DFT results

formula  case  method  remark  result
RuO4* → RuO3* + O* on Ru(0001) precovered with 7.9 H/nm²  slab cell with a surface area of 1.02 nm²  harmonic transition-state theory on rev-vdW-DF2  this method missed its lab check on clean surfaces' barriers; an adsorbed state may be short-lived; it may split as it lands; no saddle, as the path falls straight to the products; may be too fast, as any rise to the separated fragments isn't counted  log10 of the forward rate constant in s⁻¹ at 200 °C 13.0; log10 of the forward rate constant in s⁻¹ at 300 °C 13.1; log10 of the forward rate constant in s⁻¹ at 400 °C 13.0
the reaction C2H4* → CH2CH* + H* on Mo(321)  -  harmonic transition-state theory on r2SCAN+rVV10//rev-vdW-DF2  the same calculation in rev-vdW-DF2 missed its lab check on barriers  log10 of the forward rate constant in s⁻¹ at 200 °C 8.2; log10 of the forward rate constant in s⁻¹ at 300 °C 9.2; log10 of the forward rate constant in s⁻¹ at 400 °C 9.8; log10 of the backward rate constant in site⁻¹ s⁻¹ at 300 °C and unit coverages 3.2; log10 of the reactive sticking coefficient at 300 °C 0.0